DFT results

Task: estimate the GGA-PBEsol result for Pb₂Be₂SSe₃ in P3m1.
Answer: wavenumber of the lowest-lying optical phonon at the Brillouin zone centre (negative if imaginary) -26.30 cm-1

Task: estimate the HSE06 hybrid DFT result for Ge5Si3C2 in R3m.
Answer: volume per atom 17 Å3/atom

Task: estimate the HSE06 hybrid DFT result for TiNb₂C₂ in Immm.
Answer: volume per atom 13 Å3/atom

Q: What does PET-MAD-S 1.6 (machine-learned potential) give for ZnHfF₆ in Fm3̄m?
A: The formation energy from the elements is -3.5 eV per atom.

Q: What does HSE06 hybrid DFT give for HgGaAlTe₂Se₂ in C2 (remark: doubtful: it includes the strain energy of another functional's geometry)?
A: The E_mix (ref. HgGaAlTe₄ and HgGaAlSe₄, both I4̄) is 8.726 meV/atom.

Task: estimate the GGA-PBEsol result for ScIn₃AlN₅ in R3m (uniaxially strained by +1% along [11̄00]).
Answer: volume per atom 14 Å3/atom

Q: What does TASK give for Sr₂ZnAsBi in P2₁/m?
A: The calculated minimum direct energy gap is 1.274 eV.

Q: What does r2SCAN meta-GGA give for B2 IrAl (biaxial ε∥ = +2.25%, (110) plane)?
A: The wavenumber of the lowest-lying optical phonon at the Brillouin zone centre (negative if imaginary) is 243.5 cm-1.

Q: What does PET-OMat-S (machine-learned potential) give for D022 Pd₃In?
A: The volume per atom is 16 Å3/atom.

Q: What does r2SCAN+D3(BJ) give for SiTe in Cmc21?
A: The a-axis lattice constant is 3.832 Å, the b-axis lattice constant is 14.73 Å, the cell length c is 4.059 Å, the volumetric mass density is 4.515 g cm⁻³, the mean nearest-neighbor separation is 2.449 Å and the shortest Si–X distance (X in the first shell) is 2.365 Å.

Task: estimate the r2SCAN+D3(BJ) result for Sr₂OsO₆ in P3̄.
Answer: wavenumber of the lowest-lying optical phonon at the Brillouin zone centre (negative if imaginary) 72.20 cm-1, direction-averaged optical dielectric constant 6.273 and static refractive index n(0) averaged over directions 2.505

Q: What does DFT-LDA give for Fe₂Si in P3̄m1 (biaxial ε∥ = +0.5%, (0001) plane)?
A: The total magnetic moment per atom is 0.6 Bohr magnetons per atom.